Relaxed structures from a DFT study of one C atom on free-standing graphene with a six-atom hole (one ring) whose 6 rim atoms each carry one H

They can include metastable forms, forms that only their symmetry keeps from distorting, and reference structures, such as a clean host or a free molecule. Many lattices were held, and may come from another functional. Learned potentials proposed many of the starting structures, and made any amorphous part.

A sheet (67 C and 6 H atoms), relaxed in r2SCAN+rVV10:
73
Lattice="14.7365 0 0 -7.3683 12.7622 0 0 0 14" pbc="T T F"
H -0.003 2.122 5.86
C -0.001 2.803 6.713
H 1.525 0.929 7.305
H 13.208 0.929 7.307
C 2.475 1.443 7.306
C 12.258 1.443 7.307
C 2.45 2.828 7.301
C 12.285 2.828 7.301
C -1.191 3.547 7.277
C 1.188 3.547 7.278
C 3.678 3.542 7.337
C 11.057 3.542 7.337
C -1.216 4.977 7.304
C 1.214 4.978 7.303
C -2.445 5.673 7.346
C -0.001 5.699 7.308
C 2.442 5.673 7.344
C -0.001 7.106 7.345
C 3.67 0.722 7.352
C 6.139 0.709 7.369
C 8.595 0.709 7.37
C 11.064 0.722 7.353
C 4.905 1.418 7.359
C 7.367 1.414 7.369
C 9.829 1.419 7.359
C 4.904 2.834 7.354
C 7.367 2.836 7.368
C 9.83 2.834 7.354
C 6.139 3.542 7.368
C 8.595 3.542 7.368
C 3.676 4.96 7.352
C 6.138 4.955 7.38
C 8.596 4.955 7.38
C 11.058 4.96 7.353
C 4.903 5.665 7.378
C 7.367 5.659 7.393
C 9.831 5.665 7.379
C -2.451 7.092 7.369
C 2.449 7.093 7.368
C 4.904 7.08 7.399
C 7.367 7.078 7.415
C 9.831 7.08 7.4
C -3.678 7.793 7.395
C -1.227 7.81 7.365
C 1.224 7.811 7.364
C 3.676 7.793 7.395
C 6.137 7.783 7.422
C 8.597 7.784 7.423
C -3.678 9.213 7.408
C -1.225 9.222 7.379
C 1.223 9.222 7.379
C 3.676 9.213 7.408
C -4.902 9.927 7.435
C -2.457 9.929 7.393
C -0.001 9.93 7.377
C 2.454 9.929 7.393
C 4.899 9.927 7.435
C -4.869 11.313 7.427
C -2.455 11.344 7.386
C -0.001 11.35 7.376
C 2.452 11.344 7.386
C 4.867 11.313 7.428
C -3.688 12.041 7.388
C 3.686 12.041 7.389
C -1.227 12.056 7.375
C 1.224 12.056 7.375
C 6.148 9.2 7.451
C 8.586 9.2 7.45
C 7.367 9.861 7.475
H 7.367 10.938 7.511
H -5.801 11.856 7.452
H 5.798 11.856 7.456
C 0 2.693 8.14

A sheet (67 C and 6 H atoms), relaxed in r2SCAN+rVV10:
73
Lattice="14.7365 0 0 -7.3683 12.7622 0 0 0 14" pbc="T T F"
H 1.745 1.058 6.053
H -5.624 11.702 6.056
C 3.761 0.699 6.798
C -3.607 12.063 6.797
C 2.416 1.271 6.897
C -4.952 11.49 6.898
C 4.957 1.427 7.034
C -2.411 11.335 7.033
C 6.168 0.711 7.099
C -1.199 12.051 7.098
C 7.381 1.421 7.222
C 2.435 2.762 7.214
C 4.916 2.82 7.17
C 3.644 3.489 7.243
C -3.724 9.273 7.244
C -2.45 9.942 7.17
C -4.931 10 7.216
C 0.013 11.341 7.222
C 8.598 0.708 7.304
H -0.005 1.783 7.34
C 7.366 2.839 7.265
C -0.019 2.864 7.339
C 1.22 3.51 7.298
C 6.134 3.541 7.256
C 8.587 3.555 7.331
C 1.222 4.943 7.338
C 3.661 4.928 7.32
C 6.134 4.96 7.322
C 8.587 4.97 7.346
C 2.447 5.65 7.342
C 4.892 5.653 7.339
C 7.356 5.674 7.345
C -2.476 7.11 7.339
C -0.012 7.088 7.346
C 9.815 7.112 7.342
C -3.706 7.834 7.321
C -1.233 7.802 7.322
C 1.22 7.793 7.347
C 8.591 7.819 7.338
C -1.233 9.222 7.256
C 1.22 9.208 7.332
C 8.589 9.252 7.299
C -0.001 9.923 7.265
C 7.351 9.899 7.342
H 7.365 10.98 7.344
C 1.231 12.054 7.304
C 9.817 1.424 7.385
C 9.815 2.843 7.374
C 12.254 2.832 7.442
C -1.223 3.545 7.395
C 11.036 3.556 7.399
C -1.239 4.971 7.377
C 11.036 4.978 7.376
C -2.469 5.691 7.372
C -0.007 5.661 7.358
C 9.816 5.685 7.359
C 2.448 7.077 7.36
C 4.899 7.071 7.372
C 7.362 7.101 7.358
C 3.669 7.784 7.376
C 6.13 7.792 7.377
C 3.669 9.206 7.4
C 6.145 9.218 7.395
C 2.448 9.919 7.375
C 4.888 9.931 7.442
C 2.449 11.338 7.385
C 11.04 0.722 7.469
C 12.222 1.451 7.511
C 4.855 11.313 7.507
C 3.673 12.041 7.468
H 13.155 0.917 7.587
H 5.788 11.846 7.579
C 2.479 0 7.947

A sheet (67 C and 6 H atoms), relaxed in r2SCAN+rVV10:
73
Lattice="14.7365 0 0 -7.3683 12.7622 0 0 0 14" pbc="T T F"
H 1.575 0.889 5.315
C -4.853 11.29 5.341
H -5.787 11.828 5.313
C -3.672 12.011 5.348
C 3.698 0.697 5.367
C 2.514 1.417 5.372
C 4.931 1.395 5.428
C 2.475 2.805 5.446
C 2.467 5.642 5.441
C 2.466 7.058 5.435
C 1.232 7.767 5.425
C -3.672 9.185 5.43
C -1.216 9.182 5.418
C 1.23 9.18 5.433
C -4.892 9.901 5.398
C -2.446 9.896 5.402
C 0.007 9.892 5.42
H 7.359 10.927 5.43
C -2.44 11.31 5.378
C 0.007 11.316 5.446
C -1.211 12.024 5.418
C 6.162 0.683 5.458
C 4.928 2.809 5.463
C 1.222 3.516 5.536
C 3.7 3.519 5.453
C 6.162 3.519 5.532
C 1.233 4.929 5.481
C 3.695 4.939 5.464
C 6.154 4.936 5.543
C 0.005 5.638 5.517
C 4.921 5.647 5.498
C 0.006 7.06 5.457
C 4.919 7.058 5.506
C 7.375 7.063 5.545
C -3.677 7.767 5.519
C -1.217 7.768 5.468
C 3.69 7.767 5.471
C 6.149 7.766 5.533
C 8.601 7.772 5.521
C 3.686 9.188 5.52
C 6.16 9.184 5.55
C 8.593 9.185 5.457
C 7.371 9.849 5.479
C 2.459 9.89 5.5
C 1.232 12.024 5.543
C 8.606 0.677 5.624
C 7.383 1.387 5.559
C 7.385 2.814 5.608
C 7.375 5.641 5.585
C -2.45 7.057 5.554
C 9.832 7.066 5.565
C 4.909 9.909 5.625
C 2.448 11.301 5.588
C 8.608 3.522 5.734
C -1.216 4.94 5.668
C 8.602 4.937 5.677
C -2.451 5.655 5.697
C 9.827 5.656 5.679
C 9.833 1.377 5.846
C 0.002 2.855 5.75
C -1.192 3.536 5.846
C 11.048 4.959 5.805
C 4.87 11.279 5.822
C 3.669 11.989 5.802
H -0.013 1.785 5.923
C 9.842 2.824 5.923
C 10.999 0.621 6.022
C 11.034 3.568 6.047
H 5.779 11.844 5.991
C 12.302 2.899 6.341
C 12.062 1.392 6.579
C 12.428 2.081 7.613
H 12.426 2.179 8.687

A sheet (67 C and 6 H atoms), relaxed in r2SCAN+rVV10:
73
Lattice="14.7365 0 0 -7.3683 12.7622 0 0 0 14" pbc="T T F"
H 5.552 11.608 5.541
C 3.472 11.96 6.023
C 2.311 11.257 6.212
C 10.927 0.541 6.279
C 8.552 0.695 6.438
C 4.863 11.537 6.395
C 1.134 12.029 6.355
C 9.803 1.388 6.504
C 2.396 9.894 6.537
C 7.346 1.412 6.64
C -0.066 11.329 6.579
C 6.119 0.708 6.72
C 1.194 9.202 6.723
C 3.692 9.282 6.75
C -0.041 9.912 6.702
C -1.268 12.051 6.716
C 7.377 2.825 6.787
C 4.898 10.023 6.822
C 4.908 1.429 6.864
C 4.921 2.848 6.903
C 9.85 2.765 6.872
C 6.155 3.55 6.876
C 8.625 3.505 6.892
C 6.15 4.967 6.949
C 2.465 7.124 6.947
C 1.213 7.801 6.921
C 3.695 7.847 6.893
C -1.251 9.206 6.875
C 6.114 9.273 6.949
C -2.479 9.921 6.914
C -2.482 11.34 6.866
C 12.193 0.355 6.952
C 3.68 0.732 6.97
C 3.705 3.569 7.001
C 8.608 4.935 6.999
C 3.702 4.99 7.006
C 2.474 5.712 7.039
C 4.923 5.691 6.972
C 7.383 5.664 6.987
C -0.004 7.101 7.033
C 4.912 7.122 6.956
C 7.364 7.099 7.01
C -1.241 7.796 7.009
C 6.132 7.829 6.975
C 8.594 7.787 7.041
C -3.695 9.207 7.006
C 8.568 9.219 7.039
C -4.911 9.935 7.038
C 7.364 9.905 6.995
H 7.36 10.987 6.976
C -4.878 11.32 7.048
C -3.699 12.05 6.966
C 2.508 1.469 7.085
C 2.487 2.854 7.092
C 11.111 3.446 7.149
C 11.079 4.904 7.128
C 1.247 5.006 7.144
C 9.845 5.632 7.059
C -2.467 7.08 7.09
C 9.824 7.061 7.062
C -3.689 7.784 7.055
H -5.81 11.857 7.11
H 1.575 0.935 7.17
C 1.245 3.589 7.199
C -1.218 4.979 7.247
C -2.455 5.655 7.178
C 0.009 5.689 7.157
H 0.055 1.852 7.293
C 0.046 2.926 7.32
C 12.339 2.784 7.435
C -1.197 3.568 7.38
C 12.668 1.347 7.725
H 13.448 1.188 8.459

A sheet (67 C and 6 H atoms), relaxed in r2SCAN+rVV10:
73
Lattice="14.7365 0 0 -7.3683 12.7622 0 0 0 14" pbc="T T F"
H 7.826 11.964 6.118
C 3.635 0.684 6.996
C 6.113 0.681 6.996
C 8.574 0.69 6.997
C 11.042 0.713 7
H 1.541 0.912 6.995
H 13.163 0.886 6.999
C 2.478 1.442 6.995
C 4.882 1.387 6.995
C 7.346 1.39 6.996
C 9.808 1.404 6.997
C 12.232 1.429 6.999
H 0.018 1.805 6.993
C 2.471 2.832 6.994
C 4.902 2.811 6.995
C 7.357 2.815 6.996
C 9.82 2.815 6.996
C 12.276 2.811 6.995
C 0.013 2.882 6.993
C -1.206 3.535 6.994
C 3.695 3.546 6.995
C 6.137 3.525 6.995
C 8.587 3.521 6.996
C 11.053 3.518 6.995
C 1.228 3.555 6.993
C -1.207 4.948 6.993
C 6.15 4.945 6.996
C 8.599 4.932 6.995
C 11.068 4.932 6.994
C 1.247 4.969 6.993
C 3.709 4.975 6.995
C -2.438 5.642 6.994
C 7.375 5.644 6.996
C 9.844 5.627 6.995
C 0.019 5.664 6.993
C 2.482 5.681 6.994
C 4.937 5.689 6.995
C -2.429 7.05 6.994
C 9.859 7.03 6.995
C 0.024 7.085 6.993
C 2.49 7.095 6.994
C 4.957 7.118 6.996
C 7.39 7.068 6.997
C -3.652 7.739 6.995
C 8.629 7.725 6.997
C -1.205 7.781 6.994
C 1.25 7.797 6.993
C 3.72 7.808 6.995
C 6.203 7.844 6.997
C 8.653 9.116 6.998
C -3.638 9.151 6.996
C -1.209 9.196 6.994
C 1.245 9.209 6.994
C 3.723 9.227 6.996
C 6.252 9.295 6.999
C -4.855 9.826 6.997
C -2.45 9.895 6.995
C 0.009 9.908 6.995
C 2.481 9.922 6.996
C 7.542 9.945 7
C 4.957 9.955 6.999
C -5.017 11.203 6.998
C -2.528 11.311 6.996
C -0.029 11.33 6.995
C 2.448 11.334 6.997
C 4.878 11.336 7.002
C 8.155 11.397 6.999
H 5.806 11.882 7.015
C -3.809 11.994 6.996
C -1.276 12.027 6.996
C 1.203 12.037 6.996
C 3.678 12.037 7
H -6.908 11.963 7.882

A sheet (67 C and 6 H atoms), relaxed in r2SCAN+rVV10:
73
Lattice="14.7365 0 0 -7.3683 12.7622 0 0 0 14" pbc="T T F"
H 7.357 10.902 5.246
C 1.226 9.183 5.346
C 7.371 9.828 5.349
C 0.009 7.072 5.42
C 2.466 7.054 5.4
C -1.221 7.773 5.405
C 1.233 7.77 5.357
C 3.693 7.757 5.388
C -3.677 9.183 5.4
C -1.222 9.188 5.372
C 3.686 9.18 5.386
C 6.155 9.164 5.418
C 8.59 9.165 5.395
C -4.9 9.898 5.401
C -2.456 9.898 5.402
C 0.002 9.895 5.381
C 2.457 9.887 5.395
C 2.469 5.645 5.532
C 4.918 7.045 5.469
C 7.381 7.041 5.517
C 9.838 7.04 5.532
C -2.454 7.062 5.496
C 6.151 7.747 5.463
C 8.605 7.748 5.48
C -3.678 7.76 5.456
C 4.907 9.894 5.477
C -4.871 11.284 5.464
C -2.457 11.315 5.47
C -0.001 11.318 5.492
H -5.807 11.82 5.494
C -3.69 12.014 5.524
C -1.228 12.026 5.533
C 3.673 0.694 5.649
C 6.139 0.676 5.638
C 3.696 4.936 5.609
C 6.156 4.922 5.649
C 4.922 5.634 5.565
C 7.387 5.619 5.635
C 0.017 5.665 5.603
C 2.442 11.29 5.564
C 1.217 12.016 5.626
C 4.909 1.389 5.664
C 4.919 2.804 5.695
C 3.695 3.519 5.708
C 6.158 3.511 5.711
C 1.237 4.951 5.67
C 9.844 5.63 5.693
C -2.449 5.663 5.705
C 4.861 11.265 5.732
C 8.58 0.667 5.816
H 1.542 0.904 5.79
C 2.49 1.424 5.768
C 7.363 1.379 5.754
C 2.47 2.812 5.821
C 7.385 2.801 5.804
C 8.612 4.914 5.76
C 11.072 4.938 5.839
C -1.205 4.995 5.809
C 3.659 11.949 5.811
C 8.621 3.499 5.908
C 1.228 3.555 5.94
H 5.767 11.814 5.963
C 9.788 1.356 6.122
C 9.849 2.783 6.158
C 11.086 3.552 6.24
C 10.95 0.532 6.34
C 0.033 2.966 6.342
C -1.175 3.667 6.28
H 0.009 1.938 6.683
C 12.339 3.087 6.716
C 11.839 0.984 7.236
C 12.368 2.06 7.749
H 12.741 2.228 8.754
